{"compound": "Zn4CrSe5", "space_group": "Cm", "method": "DFT (r2SCAN)", "nearest neighbours (Zn–Se) [Å]": 2.44, "nearest neighbours (Cr–Se) [Å]": 2.49}
{"compound": "Ca-In-Ga compound Ca2In2Ga", "space_group": "C2/m, #12", "method": "DFT (r2SCAN)", "nearest neighbours (In–Ga) [Å]": 2.76, "nearest neighbours (Ca–In) [Å]": 3.24, "nearest neighbours (Ca–Ga) [Å]": 3.26}
{"compound": "erbium rhodium germanide (Er2Rh3Ge5)", "space_group": "C2/c, #15", "method": "DFT (r2SCAN)", "nearest neighbours (Rh–Ge) [Å]": 2.38, "nearest neighbours (Er–Ge) [Å]": 3.00}
{"compound": "barium yttrium silver fluoride (BaYAgF6)", "space_group": "P-31c, #163", "method": "DFT (r2SCAN)", "nearest neighbours (Y–F) [Å]": 2.18, "nearest neighbours (Ag–F) [Å]": 2.46, "nearest neighbours (Ba–F) [Å]": 2.61}
{"compound": "O2Bi2F6", "space_group": "Cmce, #64", "method": "r2SCAN+rVV10", "nearest neighbours (O–O) [Å]": 1.20, "nearest neighbours (Bi–F) [Å]": 2.12}
{"compound": "calcium nickel copper phosphide (CaNiCuP2)", "space_group": "I-4m2, #119", "method": "DFT (r2SCAN)", "nearest neighbours (P–P) [Å]": 2.28, "nearest neighbours (Cu–P) [Å]": 2.32, "nearest neighbours (Ni–P) [Å]": 2.32, "nearest neighbours (Ca–P) [Å]": 3.00}
{"compound": "calcium silver ruthenium fluoride (CaAgRuF6)", "space_group": "P42nm, #102", "method": "DFT (r2SCAN)", "nearest neighbours (Ru–F) [Å]": 1.99, "nearest neighbours (Ca–F) [Å]": 2.25, "nearest neighbours (Ag–F) [Å]": 2.34}
{"compound": "zinc iron aluminum oxide (Zn3Fe2Al4O12)", "space_group": "C2/m, #12", "method": "r2SCAN+U", "nearest neighbours (Al–O) [Å]": 1.91, "nearest neighbours (Zn–O) [Å]": 1.95, "nearest neighbours (Fe–O) [Å]": 2.01}
{"compound": "NaIBr", "space_group": "C2/m, #12", "method": "r2SCAN+rVV10", "nearest neighbours (I–I) [Å]": 2.74, "nearest neighbours (Na–Br) [Å]": 2.96}
{"compound": "lithium plutonium fluoride (Li2PuF8)", "space_group": "C2/m, #12", "method": "DFT (r2SCAN)", "nearest neighbours (Li–F) [Å]": 1.96, "nearest neighbours (Pu–F) [Å]": 2.07}
{"compound": "silver copper oxide (AgCu2O4)", "space_group": "P-1, #2", "method": "DFT (r2SCAN)", "nearest neighbours (Cu–O) [Å]": 1.81, "nearest neighbours (Ag–O) [Å]": 2.08}
{"compound": "EuLa2B2N4", "space_group": "Immm, #71", "method": "DFT (r2SCAN)", "nearest neighbours (B–N) [Å]": 1.46, "nearest neighbours (La–N) [Å]": 2.53, "nearest neighbours (Eu–N) [Å]": 2.72}